compound & system & functional & remark & result \\
\hline
formation of [Cu(C$_{3}$H$_{4}$N$_{2}$)(OH)(H$_{2}$O)$_{3}$]⁺ from [Cu(H$_{2}$O)$_{6}$]²⁺ and C$_{3}$H$_{3}$N$_{2}$⁻ with release of 2 H$_{2}$O in aqueous solution & ligand, in any protonation state: imidazole & LC-ωPBE-D3(BJ)/SMD//B3LYP-D4 with no outer waters & the same calculation in ωB97M-V/SMD missed its lab check; the method's mean absolute error on like measurements is 8.8 log units & log10 of the binding constant at 25 °C 22.2 \\
H atom transfer from adsorbed RuH(PF$_{3}$) to the Al-terminated RuAl(100) surface, leaving Ru(PF$_{3}$)* & - & RPBE//rev-vdW-DF2 & - & activation barrier from the adsorbed reactant 0.77 eV \\
gas-phase DI process e⁻ + Al(SH)$_{3}$ → 2e⁻ + Al(SH)$_{2}$⁺ + SH & - & B2GP-PLYP-D3(BJ)//ωB97X-D3(BJ) & not checked against measurements & thermochemical threshold energy at 0 K 11.02 eV \\
bare (110) face of molybdenum & reaction MoOF4 → MoOF3* + F* at a full inhibitor layer of acetylacetone (enol) (bound by Hacac → C5H7O2* + ½ H2; 3.3 per nm²), 10 Pa gas pressure, 1.54 nm² cell & transition-state theory on r2SCAN+rVV10 & not checked against measurements; each molecule is taken to wait as the bound ion; from a constrained structure, not a true saddle; other bonds change too; the adsorbed precursor is ionized, so this holds only at about one per cell; the product can fall back, so it assumes a further step that takes 1 s; the top may be a constrained point on the way into the layer; with estimated vibrations & log10 of the net rate per site in s⁻¹, ignoring competing reactions (250 °C) -2.2; log10 of the net rate per site in s⁻¹, ignoring competing reactions (400 °C) -4.2; log10 of the net rate per site in s⁻¹, ignoring competing reactions (550 °C) -5.8 \\
gas-phase dissociative electron attachment e⁻ + TiCpMe2 → TiMe2 + Cp⁻ & - & ωB97M-V//ωB97X-D3(BJ) & not checked against measurements & thermochemical threshold energy at 0 K 2.32 eV \\
ZrO$_{2}$ in the tetragonal P42/nmc phase with 12.5% gallium and 12.5% tantalum substitution on the cation sublattice & zero stress, one Zr$_{24}$Ga$_{4}$Ta$_{4}$O$_{64}$ special quasirandom structure (SQS) & DFT-PBEsol & the same calculation in r2SCAN+rVV10 missed its lab check; the tetragonal cell is distorted, and is tetragonal only on average & mean static permittivity (at fixed strain) 40.3; lowest principal static permittivity (at fixed strain) 19.4; middle principal static permittivity (at fixed strain) 44.9; highest principal static permittivity (at fixed strain) 56.7 \\
gaseous CF3CH=CF2 & name: 1,1,3,3,3-pentafluoropropene & PBE0-D3(BJ)//ωB97X-D3(BJ) & - & vertical ionization energy 11.05 eV; adiabatic ionization energy 10.50 eV \\
monoclinic P21/c phase of Hf$_{0.5}$Zr$_{0.5}$O$_{2}$ with 1.56% uncompensated vacancies on the O sublattice & zero stress, one Hf$_{16}$Zr$_{16}$O$_{63}$ special quasirandom structure (SQS) & DFT-PBEsol & not checked against measurements & shortest edge of the pseudocubic cell 5.110 Å; middle edge of the pseudocubic cell 5.197 Å; longest edge of the pseudocubic cell 5.272 Å \\
a-SiO$_{2}$ on a-InGaZnO$_{4}$ & O atom (bonded to 2 Ga at 1.81 to 1.82 Å with an angle of 112°; 1.8 Å from the defect's centre; 3.9 Å into the amorphous InGaZnO4 from the interface) at a Ga vacancy with added H (charge +1; spin moment 1 μB; 2.8 Å into the amorphous InGaZnO4 from the interface) in a stack & PBEsol ΔSCF on HSE06 geometries & atoms' shifts narrowly missed their lab check; one small model of the interface; the mean of any spin-split line; includes a wider rearrangement of the stack & core-level O 1s binding-energy shift (relative to the same atom without the defect) -1.11 eV \\
β-Ga$_{2}$O$_{3}$ & N-on-O substitution adjacent to a Sn-on-Ga substitution, charge 0, on the O site with 4 Ga at 1.87 to 2.07 Å and the Ga site with 6 O at 1.94 to 2.07 Å, atom: N with 3 Ga at 1.87 to 2.00 Å and 1 Sn at 2.06 Å, part of the defect & HSE06 ΔSCF on r2SCAN geometries & such values missed their lab check & core-level N 1s binding-energy shift (relative to N on O's site at charge -1) 0.78 eV \\
interstitial-type H defect near the boundary of non-crystalline Al$_{2}$O$_{3}$ on non-crystalline InGa$_{3}$Zn$_{2}$O$_{8}$ & 0.9 Å from interface 1 in a-InGa$_{3}$Zn$_{2}$O$_{8}$, bonded to 1 O for q = +1 and to 1 Ga + 1 Zn for q = -1 & DFT-HSE06 & one site in one model & net spin moment (charge state +1) 0.00 μB; length of the H atom's shortest bond, to O (charge state +1) 0.961 Å; intrinsic atomic orbital (IAO) charge of the H atom (charge state +1) 0.36 e \\
t-Te & Ru interstitial defect, growth conditions chosen to minimise the dopant's formation energy, Ru chemical potential -1.24 eV referenced to the element & r2SCAN+rVV10 with HSE06 band edges & an unsure finite-size correction; a lower state may be missing; the defect may not keep this charge in a larger cell; not checked against measurements & formation energy with Fermi level at valence band top (charge -2) 4.09 eV \\